{"compound": "NbInF3", "space_group": "Pm-3m", "method": "vdW-DF3-opt1", "remark": "doubtful: the cell is unstable against strain in DFT", "elastic tensor component C11 [GPa]": 146.2, "elastic tensor component C12 [GPa]": 68.19, "elastic tensor component C44 [GPa]": -28.00}
{"compound": "Y3N2", "space_group": "R-3m", "method": "PBEsol", "remark": "doubtful: the cell is unstable against strain in DFT", "elastic tensor component C11 [GPa]": 210.3, "elastic tensor component C12 [GPa]": 66.58, "elastic tensor component C13 [GPa]": 35.23, "elastic tensor component C33 [GPa]": 180.2, "elastic tensor component C44 [GPa]": -20.32}
{"compound": "Ca3OTe2", "space_group": "P-3m1", "method": "PBEsol", "remark": "doubtful: the cell is unstable against strain in DFT", "elastic tensor component C11 [GPa]": 53.28, "elastic tensor component C12 [GPa]": 64.24, "elastic tensor component C13 [GPa]": 33.79, "elastic tensor component C33 [GPa]": 89.85, "elastic tensor component C44 [GPa]": 37.95}
{"compound": "Ni2Co4Al3", "space_group": "P-3m1", "system": "fixed Ti2Co4Al3 cell", "method": "SevenNet-l3i5 (machine-learned potential)", "elastic tensor component C11 [GPa]": 215.0, "elastic tensor component C12 [GPa]": 88.55, "elastic tensor component C13 [GPa]": 58.62, "elastic tensor component C33 [GPa]": 185.8, "elastic tensor component C44 [GPa]": 27.52}
{"compound": "BiNi8CuSn2", "space_group": "P3m1", "method": "PET-OMat-S (machine-learned potential)", "elastic tensor component C11 [GPa]": 224.1, "elastic tensor component C12 [GPa]": 125.8, "elastic tensor component C13 [GPa]": 101.5, "elastic tensor component C33 [GPa]": 228.2, "elastic tensor component C44 [GPa]": 21.01}
{"compound": "MoFe2Pt", "space_group": "I-4m2", "method": "EAM (force field)", "elastic tensor component C11 [GPa]": 152.4, "elastic tensor component C12 [GPa]": 175.1, "elastic tensor component C13 [GPa]": 168.3, "elastic tensor component C33 [GPa]": 208.2, "elastic tensor component C44 [GPa]": 85.83}
{"compound": "Pb2ZnO3", "space_group": "P-3m1", "method": "PBEsol", "remark": "doubtful: the cell is unstable against strain in DFT", "elastic tensor component C11 [GPa]": 107.4, "elastic tensor component C12 [GPa]": 137.9, "elastic tensor component C13 [GPa]": 93.91, "elastic tensor component C33 [GPa]": 199.6, "elastic tensor component C44 [GPa]": 40.97}
{"compound": "LuKO2", "space_group": "R-3m", "method": "r2SCAN", "remark": "doubtful: the cell is unstable against strain in DFT", "elastic tensor component C11 [GPa]": 164.5, "elastic tensor component C12 [GPa]": 41.18, "elastic tensor component C13 [GPa]": 24.27, "elastic tensor component C33 [GPa]": 259.9, "elastic tensor component C44 [GPa]": -27.96}
{"compound": "La", "space_group": "Im-3m", "method": "vdW-DF2", "remark": "doubtful: the cell is unstable against strain in DFT", "elastic tensor component C11 [GPa]": -6.62, "elastic tensor component C12 [GPa]": 44.41, "elastic tensor component C44 [GPa]": 8.69, "experimental value": "C44 10 GPa (bcc, bcc phase, stabilised by temperature)"}
{"compound": "Na2CAs2", "space_group": "I4/mmm", "method": "PBEsol", "remark": "doubtful: the cell is unstable against strain in DFT", "elastic tensor component C11 [GPa]": 39.49, "elastic tensor component C12 [GPa]": 8.04, "elastic tensor component C13 [GPa]": 5.42, "elastic tensor component C33 [GPa]": 2.44, "elastic tensor component C44 [GPa]": -10.34}
{"compound": "W", "space_group": "I4/mmm", "method": "PBEsol", "remark": "doubtful: the cell is unstable against strain in DFT", "elastic tensor component C11 [GPa]": 503.9, "elastic tensor component C12 [GPa]": 200.4, "elastic tensor component C13 [GPa]": 235.4, "elastic tensor component C33 [GPa]": 404.9, "elastic tensor component C44 [GPa]": 33.10}
{"compound": "Li8Si", "space_group": "I4/mmm", "method": "PET-OMAD-S (machine-learned potential)", "elastic tensor component C11 [GPa]": 38.51, "elastic tensor component C12 [GPa]": 8.11, "elastic tensor component C13 [GPa]": 5.52, "elastic tensor component C33 [GPa]": 52.93, "elastic tensor component C44 [GPa]": 11.84}
{"compound": "Hg3PdGa2Al3", "space_group": "P-62m", "method": "PET-MAD-S 1.6 (machine-learned potential)", "elastic tensor component C11 [GPa]": 86.33, "elastic tensor component C12 [GPa]": 78.46, "elastic tensor component C13 [GPa]": 64.37, "elastic tensor component C33 [GPa]": 83.25, "elastic tensor component C44 [GPa]": -6.72}
{"compound": "Co9AuSn2", "space_group": "P-3m1", "method": "MACE-MPA-0 (machine-learned potential)", "elastic tensor component C11 [GPa]": 265.8, "elastic tensor component C12 [GPa]": 152.2, "elastic tensor component C13 [GPa]": 129.8, "elastic tensor component C33 [GPa]": 276.5, "elastic tensor component C44 [GPa]": 27.73}
{"compound": "MgLa2SiSe6", "space_group": "R-3", "method": "SevenNet-0 (machine-learned potential)", "elastic tensor component C11 [GPa]": 69.65, "elastic tensor component C12 [GPa]": 49.16, "elastic tensor component C13 [GPa]": 21.92, "elastic tensor component C33 [GPa]": 21.63, "elastic tensor component C44 [GPa]": 4.57}
{"compound": "PdCl2 (palladous chloride)", "space_group": "Pa-3", "method": "PBEsol", "remark": "doubtful: the cell is unstable against strain in DFT", "elastic tensor component C11 [GPa]": 66.06, "elastic tensor component C12 [GPa]": 97.21, "elastic tensor component C44 [GPa]": 15.43, "Hill-averaged shear modulus G_H [GPa]": 8.24, "Hill Young's modulus E_H [GPa]": 23.97, "Poisson's ratio (Voigt–Reuss–Hill average)": 0.454}
{"compound": "Pt4Cu5Al3", "space_group": "P3m1", "method": "EAM (force field)", "elastic tensor component C11 [GPa]": 194.0, "elastic tensor component C12 [GPa]": 120.5, "elastic tensor component C13 [GPa]": 95.22, "elastic tensor component C33 [GPa]": 221.8, "elastic tensor component C44 [GPa]": 11.51}
{"compound": "TiCoCuNi", "space_group": "F-43m", "method": "r2SCAN", "remark": "doubtful: the cell is unstable against strain in DFT", "elastic tensor component C11 [GPa]": 129.3, "elastic tensor component C12 [GPa]": 227.1, "elastic tensor component C44 [GPa]": 101.1}
{"compound": "SrSb2O4", "space_group": "R-3m", "method": "HSE06+D3", "remark": "doubtful: the cell is unstable against strain in DFT", "elastic tensor component C11 [GPa]": 101.1, "elastic tensor component C12 [GPa]": 101.7, "elastic tensor component C13 [GPa]": 6.90, "elastic tensor component C33 [GPa]": 25.58, "elastic tensor component C44 [GPa]": -5.45}
{"compound": "TaNbInGe", "space_group": "P-3m1", "method": "PBEsol", "remark": "doubtful: the cell is unstable against strain in DFT", "elastic tensor component C11 [GPa]": 73.28, "elastic tensor component C12 [GPa]": 168.5, "elastic tensor component C13 [GPa]": 138.3, "elastic tensor component C33 [GPa]": 207.8, "elastic tensor component C44 [GPa]": 84.80}
{"compound": "TlSnBi", "space_group": "I4mm", "method": "MACE-MPA-0 (machine-learned potential)", "remark": "doubtful: the cell is unstable against strain in DFT", "elastic tensor component C11 [GPa]": 26.59, "elastic tensor component C12 [GPa]": 27.86, "elastic tensor component C13 [GPa]": 24.28, "elastic tensor component C33 [GPa]": 28.32, "elastic tensor component C44 [GPa]": 9.99}
{"compound": "CaPbF6 (calcium hexafluoroplumbate(IV))", "space_group": "R-3", "method": "r2SCAN", "remark": "doubtful: the cell is unstable against strain in DFT", "elastic tensor component C11 [GPa]": 74.50, "elastic tensor component C12 [GPa]": 60.16, "elastic tensor component C13 [GPa]": 28.59, "elastic tensor component C33 [GPa]": 130.7, "elastic tensor component C44 [GPa]": -10.25}
{"compound": "TiSi (titanium monosilicide)", "space_group": "Pm-3m", "method": "r2SCAN", "remark": "doubtful: the cell is unstable against strain in DFT", "elastic tensor component C11 [GPa]": -124.4, "elastic tensor component C12 [GPa]": 259.6, "elastic tensor component C44 [GPa]": -207.2}
{"compound": "Ru7Co", "space_group": "R-3m", "method": "SevenNet-0 (machine-learned potential)", "elastic tensor component C11 [GPa]": 392.6, "elastic tensor component C12 [GPa]": 327.1, "elastic tensor component C13 [GPa]": 282.0, "elastic tensor component C33 [GPa]": 396.6, "elastic tensor component C44 [GPa]": 11.83}